| compound | space group | case | method | remark | result |
|---|---|---|---|---|---|
| Na7Sr8Mn8FeH48 | P1 | - | r²SCAN | - | cell volume per atom 11.2 Å3/atom |
| scheelite hafnium germanate | - | carriers: electrons | HSE06 with spin-orbit coupling where it matters, over all directions | - | conduction-band effective mass 0.85 mₑ |
| tetragonal Co8 Mn1 | I4/mmm | - | r²SCAN | - | elongation of the equilibrium crystal shape 1.057; flatness of the equilibrium crystal shape 1; percentage of total facet area from the dominant form in the equilibrium morphology 33 %; surface energy weighted by Wulff facet area fractions 2.45 J/m²; energy of formation of a 5 nm nanocrystal 0.207 eV per atom; Wadell sphericity of the Wulff polyhedron 0.96 |
| monoclinic In31 S16 Sn16 Zr1 | P2 | - | r²SCAN+rVV10 | the magnetic order is undecided | largest atomic magnetic moment 0.37 Bohr magnetons; saturation magnetization 0.01 T; Fermi-level spin polarization magnitude 81 %; energy of the lowest non-ferromagnetic order relative to the ferromagnetic state -1 meV per magnetic atom |
| Ag2CdSiS4 | Pmn21 | - | r²SCAN+rVV10 | - | ρ 4.60 g/cm3; energy relative to competing phases -8 meV atom⁻¹; cohesive energy per atom 3.65 eV per atom |
| rhombohedral F6 Ni1 Tl1 | R-3 | - | r²SCAN+rVV10 | - | bulk elastic modulus 44 GPa |
| Sr16RuSi7O32 | P1 | (100) surface | r²SCAN | may be polar | E_surf 0.92 J/m² |
| β-NbPd3 | Pmmn | (010) surface | RPBE | - | Ead of H using RPBE -0.26 eV; RPBE Ead(OH) -1.065 eV; RPBE adsorption energy of H relative to that of OH 0.81 eV |
| cubic Nb1 Si1 | Fm-3m | - | r²SCAN | - | E_f -0.23 eV per atom |
| (001)-oriented tetragonal dihafnium selenide surface | P4/nmm | - | r²SCAN+rVV10 | - | vacuum work function 3.76 eV |
| rhombohedral Au1 Fe53 | R32 | - | r²SCAN | - | E_f 0.14 eV per atom |
| (101)-oriented triclinic Fe1 P4 Si4 surface | P1 | no spin | r²SCAN | may be polar | E_surf 1.40 J/m² |